We ran DFT-r2SCAN on SrNi₂AsP (I4mm) and found that its nearest neighbours (Ni–P) is 2.22 Å, its nearest neighbours (Ni–As) is 2.34 Å and its nearest neighbours (Sr–As) is 3.25 Å.

We ran r²SCAN+rVV10 on CsTl5Br6 (C2/m) and found that its nearest neighbours (Tl–Br) is 3.23 Å and its nearest neighbours (Cs–Br) is 3.47 Å.

We ran r²SCAN shifted to the HSE06 gap on KSmP₂S₆ (P2₁) and found that its refractive index at 589 nm (along b) is 2.32, its refractive index at 589 nm (at 42° from c) is 2.35 and its refractive index at 589 nm (at 45° from a) is 2.39.

We ran DFT-r2SCAN on intermetallic WNi₄Pd (F-43m) and found that its field gradient Vzz (W) is 0.00 ×10²¹ V/m², its field gradient Vzz (Ni) is -3.04 ×10²¹ V/m², its field gradient's asymmetry (Ni) is 0.00, its quadrupole coupling size (Ni) is 11.9 MHz, its highest NQR line (Ni) is 5.94 MHz and its field gradient Vzz (Pd) is 0.00 ×10²¹ V/m².

We ran DFT-r2SCAN on Ni₈Ge₂As (Immm) and found that its width of hyperbolic range is 0.00 eV and its mean interband ε2 from 800 to 2500 nm is 48.

When lead hexathiohypodiphosphate (P2₁/c) is calculated with DFT-r2SCAN, the elastic constant (C44) is 22.4 GPa, the elastic constant (C55) is 21.4 GPa, the elastic constant (C66) is 16.5 GPa, the elastic constant (C15) is -1.7 GPa, the elastic constant (C25) is 0.3 GPa and the elastic constant (C35) is 1.6 GPa.

When the copper aluminum germanide Cu₆AlGe (Pmm2) is calculated with DFT-r2SCAN, the elastic constant (C44) is 51.5 GPa, the elastic constant (C55) is 58.0 GPa and the elastic constant (C66) is 57.2 GPa.

We ran DFT-r2SCAN on inverse spinel zinc orthostannate (Imma) and found that its elastic constant (C11) is 234 GPa, its elastic constant (C12) is 93.7 GPa, its elastic constant (C13) is 131 GPa, its elastic constant (C22) is 316 GPa, its elastic constant (C23) is 134 GPa and its elastic constant (C33) is 213 GPa.

When Rb3AsO3S (P21/m) is calculated with DFT-r2SCAN, the energy above hull is 0.0 meV/atom, the cohesive energy is 3.75 eV/atom and the density is 3.73 g/cm³.

When intermetallic Ti₁₂In₃Bi (Pmmm) is calculated with DFT-r2SCAN, the resistivity times mean free path along worst axis is 24.1 ×10⁻¹⁶ Ω m² and the spin polarisation of current is 26 %.

We ran DFT-r2SCAN on the titanium ruthenium oxide Ti₃RuO₈ (Immm) and found that its states at the Fermi level is 0.049 per eV per atom.

We ran DFT-r2SCAN on intermetallic HfTiRh₂ (P4/mmm) and found that its volume is 16.0 Å³/atom.

We ran DFT-r2SCAN on the strontium aluminum vanadium oxide SrAlVO₅ (C2/c) and found that its hole mass (at 8° from a) is 11 m_e, its hole mass (at 8° from the normal to the ab plane) is 13 m_e and its hole mass (along b) is 20 m_e.

When Ge₂Se₃ (R-3m) is calculated with r²SCAN+rVV10, the permittivity at 633 nm (ε1) is 12 and the permittivity at 633 nm (ε2) is 8.8.

We ran DFT-r2SCAN on LaGaC (C2/m) and found that its mean Bader charge (La) is 1.64 e, its mean Bader charge (Ga) is -0.66 e and its mean Bader charge (C) is -0.99 e.

We ran DFT-r2SCAN on intermetallic Ca₂Y₂Rh₃ (R-3m) and found that its mean Bader charge (Ca) is 1.25 e, its mean Bader charge (Y) is 1.54 e and its mean Bader charge (Rh) is -1.86 e.